First-principles data

We ran binary-encounter-Bethe (BEB) theory on G0W0 levels//ωB97X-D3(BJ) on gaseous Ge(O)Me2 (name: dimethyloxogermanium) (remark: not checked against measurements) and found that its electron-impact total ionization cross section (TICS) at 10 eV is 0.0579 Å², its electron-impact total ionization cross section (TICS) at 12 eV is 0.499 Å², its electron-impact total ionization cross section (TICS) at 15 eV is 1.56 Å², its electron-impact total ionization cross section (TICS) at 20 eV is 4.17 Å², its electron-impact total ionization cross section (TICS) at 30 eV is 7.87 Å² and its electron-impact total ionization cross section (TICS) at 50 eV is 10.9 Å².
When gaseous Mo(PF3)4 (name: tetrakis(trifluorophosphine)molybdenum) is calculated with binary-encounter-Bethe (BEB) theory on G0W0 levels//ωB97X-D3(BJ) (remark: not checked against measurements), the electron-impact total ionization cross section (TICS) at 10 eV is 0.476 Å², the electron-impact total ionization cross section (TICS) at 12 eV is 1.34 Å², the electron-impact total ionization cross section (TICS) at 15 eV is 2.85 Å², the electron-impact total ionization cross section (TICS) at 20 eV is 6.84 Å², the electron-impact total ionization cross section (TICS) at 30 eV is 15.6 Å² and the electron-impact total ionization cross section (TICS) at 50 eV is 24.7 Å².